Calculated properties

Task: estimate the HSE06 result for LiNbO3-type MgSiO3.
Answer: calculated direct gap E_g,dir 7.663 eV
As measured, MgSiO3 (enstatite, Pbca) has a band gap of 8.8 eV (300 K, normal-incidence specular reflectance).

Task: estimate the HSE06 result for Ag2GaAlS4 in I-4.
Answer: m_e* 0.22 m0

Q: What does PET-OMat-S (machine-learned potential) give for CaZnIn in I4/mmm?
A: The C44 is 16.69 GPa, the VRH Poisson's ratio is 0.297, the longitudinal wave velocity of the polycrystalline aggregate is 3.475 km/s, the transverse wave speed c_T in a polycrystalline solid is 1.869 km/s and the Debye temperature Θ_D from the average sound velocity is 210.1 K.

Q: What does HISS give for Na2MnSnBr6 in R3?
A: The calculated band gap is 3.6 eV.

Task: estimate the HSE06 result for ScZrSi4 in F-43m.
Answer: atomic volume 15 Å³/atom

Q: What does PBEsol give for ScZrSnC in P-3m1 (remark: doubtful)?
A: The intrinsic resistivity at 300 K is 27 μΩ·cm.

Task: estimate the HSE06 result for Ca3Cu2Zn2P4 in P-3m1 (uniaxial strain ∥ [0001]: -3%).
Answer: calculated band gap 0.8 eV

Task: estimate the MACE-MPA-0+D3(BJ) (machine-learned potential) result for Sc2SiGeSe6 in R3 (under biaxial strain of -1.5% in the (0001) plane).
Answer: atomic volume 23 Å³/atom